Crystal & Symmetry & Case & Theory & Remark & Result \\
\hline
Sn2 Sr1 Te3(010) surface & Immm & slab thickness = 9.6 Å & r2SCAN & - & ionization potential 4.28 eV \\
Nb1 Se5 Te3 W3 & P1 & - & rVV10 & - & density of states within about 0.4 eV of the Fermi level 0.468 states/eV per atom \\
Ge3 Y2 & Immm & - & optB88-vdW & doubtful: it includes the strain energy of another functional's geometry & formation energy -0.78 eV per atom \\
Co4 Rh1 Ti5(101) surface & P4/mmm & slab thickness = 11.5 Å & PBEsol & - & spin polarisation near the Fermi level -1.87 % \\